Computed values

PBEsol on HSE06 geometries run on rutile GeO2 (P42/mnm), Al on Ge's site next to Si on Ge's site, charge 0, spin 1/2, about Cs symmetry, nucleus: Ge with 6 O at 1.83 to 2.02 Å, 2.02 Å from the atom with the most spin finished: nuclear quadrupole coupling constant C_Q of ⁷³Ge = 19.5 MHz, N↑ − N↓ in the atom's Voronoi cell = -0.005 electrons